r2SCAN+rVV10 predicts that H-adsorbed Ru(0001) (θ = 23.8 H/nm², initially adsorbate-free surface) (surface area of 0.76 nm² per cell) has a mean Bader charge (added H bonded to 3 Ru, in an fcc hollow) of -0.22 e and a mean H-Ru bond length (added H bonded to 3 Ru, in an fcc hollow) of 1.865 Å.
DD-PBE0 on HSE06 geometries predicts that the (B<sub>Si</sub> + Au<sub>Si</sub>) complex in diamond cubic Si (charge 0, spin 1, about C1 symmetry, nucleus: Au with 1 B at 2.27 Å and 3 Si at 2.47 to 2.49 Å, part of the defect, 2.27 Å from the atom with the most spin) (remark: the ground state is unsure) has a net spin on the atom (in its Voronoi cell) of 0.294 electrons.
PBE0-D4//rev-vdW-DF2 gives the sublimation 1/2 Al2(NEt2)2(tBu)2Cl2(s) → AlC8ClH19N(g) (molecular crystal, P-1, Z = 1 per primitive cell, hypothetical packing taken from the Ga analogue) (remark: the same calculation in rev-vdW-DF2 missed its lab check on differences between like compounds) a static sublimation energy (no vibrations) of 184.8 kJ/mol and a sublimation enthalpy at 298 K of 178.9 kJ/mol.
PBE0-D3(BJ)//ωB97X-D3(BJ) predicts that an intermediate in the insertion reaction SiH<sub>2</sub>(CH<sub>3</sub>)<sub>2</sub> + SiH<sub>2</sub> → CH<sub>3</sub>SiH(CH<sub>3</sub>)SiH<sub>3</sub> in the gas phase (singlet, with both the reactant and the product bonds) (remark: not checked against measurements) has an enthalpy at 298 K relative to the separated reactants of -95.4 kJ/mol.
r2SCAN+rVV10 gives the reaction Br(g) → Br(surface) on initially bare Ir(111), after adsorbing 1.3 Br per nm² (0.76 nm² cell) (remark: this method missed its lab check) a mean reaction energy (from zero up to this coverage) of -3.27 eV.
transition-state theory on HSE06-D3(BJ)//r2SCAN+rVV10 gives the reaction N-H* + Hf(NEtMe)4 → N-Hf(NEtMe)3* + HNEtMe (Hf(NEtMe)4 = tetrakis(ethylmethylamido)hafnium) at a full inhibitor layer of acetic acid (bound by AcOH + NH2* → C2H3O2* + NH3; 4.3 per nm²) on amorphous Si3N4 with 4.3 NH2 and 4.3 NH per nm² (1.16 nm² cell, gas at 10 Pa) (remark: not checked against measurements; crowded by its periodic images; its edge-sharing tetrahedra may be unusually reactive; one patch of a glass that a learned potential made; the slab has a lower form; with estimated vibrations) a log10 of the net rate per site in s⁻¹, ignoring competing reactions (150 °C) of -20.6, a log10 of the net rate per site in s⁻¹, ignoring competing reactions (250 °C) of -17.9 and a log10 of the net rate per site in s⁻¹, ignoring competing reactions (350 °C) of -16.1.
rev-vdW-DF2 gives C<sub>6</sub>H<sub>6</sub> on Al-terminated Al<sub>3</sub>Ti(110) (remark: this method missed its lab check on binding energies) a harmonic free energy of adsorption at 10 Pa (200 °C) of 0.59 eV, a harmonic free energy of adsorption at 10 Pa (300 °C) of 0.81 eV and a harmonic free energy of adsorption at 10 Pa (400 °C) of 1.02 eV.
rev-vdW-DF2//r2SCAN+rVV10 gives the ligand transfer O* + TiF4 → O-TiF3* + F*, which hands F to a top Si atom (originally bonded to 4 O) on amorphous SiO<sub>2</sub> containing 1.4 free OH per nm² (surface area of 1.45 nm² per cell) (remark: not checked against measurements; one patch of a glass that a learned potential made; the site is in a strained three-membered ring; the surface is metastable, as it has a lower form) an adsorption energy before reaction (negative if bound) of -0.75 eV and a reaction energy (from the separated reactants to the product) of -1.61 eV.